Calculated properties

[DFT (PBEsol)] ZnTiO3 (space group Cmc21): bulk modulus = 160 GPa
[WC] tetragonal Cu2MnSiS4 (space group I-42m), (100) surface plane, 7.9 Å film: maximum site-projected spin moment = 3.853 μ_B